First-principles data

Q: What does PBE give for O$_{6}$SnSr$_{2}$Ti (Pmm2, #25)?
A: The volume is 13.1 Å³/atom.

Q: What does PET-OMat-S (machine-learned potential) give for C$_{6}$Nb$_{2}$TaV$_{3}$ (P$\bar{6}$, #174)?
A: The volume is 11.3 Å³/atom.